Computed values

| formula | case | theory | remark | energy change on adsorption of the intact reactant (negative if bound) [eV] | E(separated products) − E(separated reactants) [eV] | energy of the adsorbed products relative to the separated reactants [eV] | E_des of the gaseous product [eV] |
|---|---|---|---|---|---|---|---|
| α-quartz SiO2 (10-10) slab, vicinal silanol coverage 7.6 nm⁻² | etch step (*O)SiF3 + H2O(g) → *OH + SiF3(OH)(g) (H2O breaking the last Si-O back bond; once the site has reacted with 2 HF), 1.31 nm² cell | HSE06-D3(BJ)//r²SCAN+rVV10 with a ωB97M-V cluster correction | not checked against measurements | -0.68 | 0.15 | -0.63 | 0.78 |